TiZrTaSe$_6$ in P3m1 by r2SCAN+rVV10 → density of states within about 0.2 eV of the Fermi energy 0.364 states/eV per atom
Mn$_2$AlB$_2$ MAB phase, uniaxially strained by +2% along [100] by PET-OMat-S (machine-learned potential) → lowest zone-center optical phonon frequency (negative if imaginary) 217.4 cm^-1
AuAg$_2$ in C2/m, -2.25% (001) biaxial strain by r2SCAN+D3(BJ)-ATM → atomic volume 17 Å^3/atom
defect chalcopyrite MnGa$_2$Se$_4$, -2.4% (001) biaxial strain by PET-OMat-S (machine-learned potential) → lowest zone-center optical phonon frequency (negative if imaginary) 67.72 cm^-1
KLiZrF$_6$ in P312 by MS-PBEl → atomic volume 17 Å^3/atom
CaCdH2O2F2 in Pm by SevenNet-0 (machine-learned potential) → Voigt–Reuss–Hill shear modulus 24.23 GPa, VRH Young's modulus 64.60 GPa, maximum phonon frequency at Γ (simulation cell) 3501 cm^-1, CaHOF–CdHOF mixing energy (Pmn21 endmembers as reference) -1.188 meV per atom, Poisson's ratio (Hill) 0.333, longitudinal sound speed in the polycrystalline material 5.068 km/s
Sn$_3$PtS$_3$Se$_5$ in P3m1 by rVV10 → atomic volume 24 Å^3/atom
Si$_4$GeSn$_3$ in Pmm2, +1.6% (010) biaxial strain by DFT-r2SCAN → density of states within about 0.2 eV of the Fermi energy 0.026 states/eV per atom, E$_{strained}$ − E$_{unstrained}$ 6.072 meV per atom, mean in-plane stress (negative in compression) 2.310 GPa